When Be2BPN4 (#7) is calculated with HSE06, the largest eigenvalue of the κl tensor at room temperature (HSE06 + BTE) is 239.75 W/(m·K).
We ran HSE06 on AlNb3O6 (P6322) (temperature: 300) and found that its largest eigenvalue of the κl tensor at room temperature (HSE06 + BTE) is 28.30 W/(m·K), its directionally averaged lattice thermal conductivity κL of the isotopically pure crystal at room temperature from the HSE06 phonon BTE is 23.10 W/(m·K), its four-phonon scattering fraction for heat-carrying phonons at room temperature (BTE, HSE06) is 1.8 %, its cutoff MFP giving half of the total lattice thermal conductivity at room temperature by the BTE with the HSE06 hybrid functional is 44.9 nm, its lattice contribution to the a-axis thermal conductivity at room temperature (HSE06 + BTE) is 28.30 W/(m·K) and its phononic thermal conductivity κph parallel to the crystallographic b axis at room temperature from the BTE at the HSE06 level is 28.30 W/(m·K).
When tetragonal perovskite RbTaO3 (P4mm) (temperature: 300) is calculated with HSE06, the largest eigenvalue of the κl tensor at room temperature (HSE06 + BTE) is 10.80 W/(m·K), the directionally averaged lattice thermal conductivity κL of the isotopically pure crystal at room temperature from the HSE06 phonon BTE is 8.72 W/(m·K), the four-phonon scattering fraction for heat-carrying phonons at room temperature (BTE, HSE06) is 15.2 %, the cutoff MFP giving half of the total lattice thermal conductivity at room temperature by the BTE with the HSE06 hybrid functional is 8.6 nm, the lattice contribution to the a-axis thermal conductivity at room temperature (HSE06 + BTE) is 10.80 W/(m·K) and the phononic thermal conductivity κph parallel to the crystallographic b axis at room temperature from the BTE at the HSE06 level is 10.80 W/(m·K).
We ran HSE06 on ordered Sn0.625Ge0.125Si0.25 (#82) (temperature: 300) and found that its largest eigenvalue of the κl tensor at room temperature (HSE06 + BTE) is 27.46 W/(m·K), its directionally averaged lattice thermal conductivity κL of the isotopically pure crystal at room temperature from the HSE06 phonon BTE is 28.47 W/(m·K), its four-phonon contribution to the total scattering rate of heat-carrying phonons at room temperature (HSE06) is 10 %, its cutoff MFP giving half of the total lattice thermal conductivity at room temperature by the BTE with the HSE06 hybrid functional is 806.5 nm, its lattice contribution to the a-axis thermal conductivity at room temperature (HSE06 + BTE) is 27.46 W/(m·K) and its phononic thermal conductivity κph parallel to the crystallographic b axis at room temperature from the BTE at the HSE06 level is 27.46 W/(m·K).
When InO (indium monoxide) (#139) (temperature: 300) is calculated with HSE06, the largest eigenvalue of the κl tensor at room temperature (HSE06 + BTE) is 23.91 W/(m·K), the directionally averaged lattice thermal conductivity κL of the isotopically pure crystal at room temperature from the HSE06 phonon BTE is 22.71 W/(m·K), the four-phonon scattering fraction for heat-carrying phonons at room temperature (BTE, HSE06) is 5.8 %, the cutoff MFP giving half of the total lattice thermal conductivity at room temperature by the BTE with the HSE06 hybrid functional is 117.8 nm, the lattice contribution to the a-axis thermal conductivity at room temperature (HSE06 + BTE) is 23.91 W/(m·K) and the phononic thermal conductivity κph parallel to the crystallographic b axis at room temperature from the BTE at the HSE06 level is 23.91 W/(m·K).
We ran HSE06 on RhSbO4 (#109) (temperature: 300) and found that its largest eigenvalue of the κl tensor at room temperature (HSE06 + BTE) is 58.99 W/(m·K), its directionally averaged lattice thermal conductivity κL of the isotopically pure crystal at room temperature from the HSE06 phonon BTE is 43.30 W/(m·K), its four-phonon scattering fraction for heat-carrying phonons at room temperature (BTE, HSE06) is 8.8 %, its cutoff MFP giving half of the total lattice thermal conductivity at room temperature by the BTE with the HSE06 hybrid functional is 96.9 nm, its lattice contribution to the a-axis thermal conductivity at room temperature (HSE06 + BTE) is 34.88 W/(m·K) and its phononic thermal conductivity κph parallel to the crystallographic b axis at room temperature from the BTE at the HSE06 level is 34.88 W/(m·K).
Measurements on CuAlO2 (R-3m) find a thermal conductivity of 3.5 W/(m K) (delafossite, 298 K, bulk material). We ran HSE06 on delafossite copper aluminum oxide (#166) (temperature: 300, grain: 20) and found that its largest eigenvalue of the κl tensor at room temperature (HSE06 + BTE) is 76.60 W/(m·K), its directionally averaged lattice thermal conductivity κL of the isotopically pure crystal at room temperature from the HSE06 phonon BTE is 62.13 W/(m·K), its four-phonon scattering fraction for heat-carrying phonons at room temperature (BTE, HSE06) is 8.7 %, its cutoff MFP giving half of the total lattice thermal conductivity at room temperature by the BTE with the HSE06 hybrid functional is 89.4 nm, its lattice contribution to the a-axis thermal conductivity at room temperature (HSE06 + BTE) is 53.20 W/(m·K) and its phononic thermal conductivity κph parallel to the crystallographic b axis at room temperature from the BTE at the HSE06 level is 53.20 W/(m·K).
When ordered In0.2Al0.8N (#36) (temperature: 300, grain: 20) is calculated with HSE06, the largest eigenvalue of the κl tensor at room temperature (HSE06 + BTE) is 105.19 W/(m·K), the directionally averaged lattice thermal conductivity κL of the isotopically pure crystal at room temperature from the HSE06 phonon BTE is 71.78 W/(m·K), the four-phonon scattering fraction for heat-carrying phonons at room temperature (BTE, HSE06) is 2.0 %, the cutoff MFP giving half of the total lattice thermal conductivity at room temperature by the BTE with the HSE06 hybrid functional is 170.2 nm, the lattice contribution to the a-axis thermal conductivity at room temperature (HSE06 + BTE) is 105.19 W/(m·K) and the phononic thermal conductivity κph parallel to the crystallographic b axis at room temperature from the BTE at the HSE06 level is 34.35 W/(m·K).
We ran HSE06 on ordered Ga0.25Al0.75N (#31) and found that its largest eigenvalue of the κl tensor at room temperature (HSE06 + BTE) is 125.35 W/(m·K).
We ran HSE06 on Cu3CoRh2O6 (P-3m1) (temperature: 300) and found that its largest eigenvalue of the κl tensor at room temperature (HSE06 + BTE) is 97.86 W/(m·K), its directionally averaged lattice thermal conductivity κL of the isotopically pure crystal at room temperature from the HSE06 phonon BTE is 89.83 W/(m·K), its four-phonon scattering fraction for heat-carrying phonons at room temperature (BTE, HSE06) is 7.8 %, its cutoff MFP giving half of the total lattice thermal conductivity at room temperature by the BTE with the HSE06 hybrid functional is 145.7 nm, its lattice contribution to the a-axis thermal conductivity at room temperature (HSE06 + BTE) is 97.86 W/(m·K) and its phononic thermal conductivity κph parallel to the crystallographic b axis at room temperature from the BTE at the HSE06 level is 97.86 W/(m·K).
We ran HSE06 on HfO2 (P42/nmc) and found that its largest eigenvalue of the κl tensor at room temperature (HSE06 + BTE) is 4.32 W/(m·K).
When Al2Ta6O11 (#164) (temperature: 300) is calculated with HSE06, the largest eigenvalue of the κl tensor at room temperature (HSE06 + BTE) is 30.56 W/(m·K), the directionally averaged lattice thermal conductivity κL of the isotopically pure crystal at room temperature from the HSE06 phonon BTE is 26.47 W/(m·K), the four-phonon scattering fraction for heat-carrying phonons at room temperature (BTE, HSE06) is 1.6 %, the cutoff MFP giving half of the total lattice thermal conductivity at room temperature by the BTE with the HSE06 hybrid functional is 207.3 nm, the lattice contribution to the a-axis thermal conductivity at room temperature (HSE06 + BTE) is 30.56 W/(m·K) and the phononic thermal conductivity κph parallel to the crystallographic b axis at room temperature from the BTE at the HSE06 level is 30.56 W/(m·K).